First-principles data

According to r2SCAN with independent particles and HSE06's gap, where absorption reaches 1 per μm, RbF3 in P212121 has a photon energy at which absorption reaches 1 per μm of 4.37 eV.
At the r2SCAN+rVV10 with independent particles and HSE06's gap, where absorption reaches 1 per μm level, chalcopyrite copper gallium disulfide shows a photon energy at which absorption reaches 1 per μm of 2.32 eV.
At the an independent-particle absorption spectrum (r2SCAN+rVV10, shifted to HSE06's gap) level, zinc-blende InP in F-43m shows a photon energy at which absorption reaches 1 per μm of 1.46 eV, a long-wave birefringence by independent particles of 0.000, a spread of the onset of absorption between polarisations of 0.00 eV, a long-wave refractive index by independent particles of 3.02, an electronic permittivity by independent particles of 9.13 and a limiting solar efficiency of a film 50 nm thick of 12.2 %. When InP (F-43m) is measured, the refractive index is 3.45 (zincblende, 298 K) and the electronic permittivity is 9.79 (zincblende).
At the r2SCAN with independent particles and r2SCANh's gap, where absorption reaches 1 per μm level, HgZn2Se3 in #9 (gap: own, wavelength: 589, thickness: 500) shows a photon energy at which absorption reaches 1 per μm of 1.45 eV.